| Compound | System | Functional | Remark | Quadrupole coupling C_Q of ¹⁷O [MHz] |
|---|---|---|---|---|
| non-crystalline InGaZnO<sub>4</sub> formed by cooling at 3 kelvin per picosecond | O atom (bonded to 3 Ga at 1.83 to 1.84 Å), no defects, quench #4 | r2SCAN with semicore states | such values missed their lab check; a learned potential made the glass | 5.18 |